{"formula": "tetragonal MgAg2GeS4", "sg": "No. 82", "case": "(101) surface plane", "xc": "DFT (r2SCAN)", "surface energy [J/m²]": 0.46}
{"formula": "trigonal Pt2Ir", "sg": "No. 164", "case": "neutral iridium vacancy, Ir-rich", "xc": "DFT (r2SCAN)", "defect formation energy [eV]": 0.61}
{"formula": "orthorhombic Sn3ZnBa2", "sg": "No. 69", "xc": "DFT (r2SCAN)", "volume [Å³ per atom]": 33.6}
{"formula": "BiAuO2", "sg": "R-3m", "xc": "DFT (r2SCAN)", "electronic permittivity by r2SCAN": 6.25}
{"formula": "hexagonal CuCaGe", "sg": "No. 187", "xc": "DFT (r2SCAN)", "density [g/cm³]": 4.90, "energy above competing phases [meV/atom]": 21, "cohesive energy [eV/atom]": 3.78, "states at Fermi level [per eV per atom]": 0.36}
{"formula": "rhombohedral IrNiBa2", "sg": "No. 160", "case": "(0001) surface plane", "xc": "DFT (r2SCAN)", "surface energy [J/m²]": 0.22}
{"formula": "orthorhombic Ho3TlTe2", "sg": "No. 71", "case": "(103) surface plane", "xc": "RPBE", "adsorption energy of whole H2 in RPBE [eV]": -0.11}
{"formula": "monoclinic Ni3CoSi4", "sg": "No. 11", "xc": "r2SCAN-L", "volume [Å³ per atom]": 12.0}
{"formula": "CaIrO3", "sg": "Cmcm", "case": "(130) surface", "xc": "DFT (r2SCAN)", "remark": "on (130), with the saddle 0.40 eV below the gas", "barrier to splitting gaseous H2 in r2SCAN [eV]": 0}
{"formula": "Pa2PtAl3", "sg": "P63/mmc", "case": "(20-21) surface", "xc": "DFT (r2SCAN)", "surface energy [J/m²]": 1.60}
{"formula": "triclinic Co7Ge8WTe8", "sg": "No. 1", "xc": "DFT (r2SCAN)", "remark": "the magnetic order is undecided", "net moment [μB per atom]": 0.05}
{"formula": "orthorhombic Ag2SrGeTe4", "sg": "No. 23", "xc": "r2SCAN+rVV10", "energy of formation [eV per atom]": -0.53}
{"formula": "orthorhombic Ti3C2N", "sg": "No. 71", "xc": "DFT (r2SCAN)", "volume [Å³ per atom]": 9.9}
{"formula": "Ca3HfV12O32", "sg": "C2/m", "xc": "r2SCAN+U", "bulk modulus [GPa]": 80}
{"formula": "orthorhombic SbBF8", "sg": "No. 63", "xc": "DD-RSH-CAM with spin-orbit coupling", "calculated band gap [eV]": 12.06}
{"formula": "chalcopyrite GaAgSe2", "xc": "DD-r2SCANH with spin-orbit coupling", "calculated band gap [eV]": 1.57, "experiment": "band gap 1.8 eV (chalcopyrite, 298 K)"}